Simulation summary

With r²SCAN+rVV10, we obtain for ZnEt2 adsorbed on Ru(0001), with a full layer of H in fcc hollows (coverage 0.63 per nm², intact) a net Bader charge on the adsorbate of -0.01 e and a work function change on adsorption of -0.08 eV.
With rev-vdW-DF2, we obtain for CH3NCH adsorbed on Mo(111) a net Bader charge on the adsorbate of -1.10 e, a work function change on adsorption (one adsorbate per 1.2 nm²) of -0.40 eV and a highest harmonic wavenumber of the adsorbate of 3030 cm-1.
With r²SCAN+rVV10, we obtain for SiCl$_{2}$ on low-cristobalite SiO$_{2}$(101) with OSiMe3 and OH densities of 2.4 and 2.4 per nm², respectively (coverage 0.61 per nm², intact) (remark: distant slab atoms move, so it may depend on the cell's size; one of several forms of this termination; at best metastable, as a reacted form is lower in r2SCAN+rVV10) a net Bader charge on the adsorbate of 0.03 e and a vacuum level shift on adsorption of 0.45 eV.